* one N atom on free-standing monolayer 1H-WS2 with one S vacancy in the upper face: transition-state theory on HSE06-D3(BJ) on r2SCAN+rVV10 geometries (remark: not checked against measurements; a lower path may be missing; the atom probably desorbs more easily than it passes; rough, by a factor of ten or more; no tunnelling) log₁₀ of the TST rate in s⁻¹ for crossing the sheet, starting where a guest arriving from above lands, 25 °C -112.1, log₁₀ of the TST rate in s⁻¹ for crossing the sheet, starting where a guest arriving from above lands, 400 °C -42.3
* one F atom on free-standing graphene with a divacancy whose 4 rim atoms are replaced by O: transition-state theory on rev-vdW-DF2 on r2SCAN+rVV10 geometries (remark: not checked against measurements; the atom probably desorbs more easily than it passes; rough, by a factor of ten or more; no tunnelling) log10 of the hopping rate in 1/s over the barrier through the sheet, from the landing position at 25 °C -59.2, log10 of the hopping rate in 1/s over the barrier through the sheet, from the landing position at 400 °C -19.1
* single H atom on free-standing monolayer 1H-WS2 with two S vacancies, one per face, as close together as possible: transition-state theory on r2SCAN+rVV10 (remark: not checked against measurements; only between two bound sites, not for getting free; leaving the opening costs more; rough, by a factor of ten or more; no tunnelling) log10 of the hopping rate in 1/s over the barrier through the sheet, from the landing position at 25 °C 2.3, log₁₀ of the TST pre-exponential factor in s⁻¹ for through-sheet crossing from the landing site, 25 °C 12.1, log10 of the hopping rate in 1/s over the barrier through the sheet, from the landing position at 400 °C 8.3, log₁₀ of the TST pre-exponential factor in s⁻¹ for through-sheet crossing from the landing site, 400 °C 12.7
* individual Cl atom on a defect-free, free-standing trigonal prismatic (1H) WSe2 monolayer: transition-state theory on HSE06-D3(BJ) on r2SCAN+rVV10 geometries (remark: not checked against measurements; bonds of the sheet break open; new bonds form within the sheet; the atom probably desorbs more easily than it passes; rough, by a factor of ten or more; no tunnelling) log10 of the hopping rate in 1/s over the barrier through the sheet, from the landing position at 25 °C -96.5, log10 of the hopping rate in 1/s over the barrier through the sheet, from the landing position at 400 °C -36.5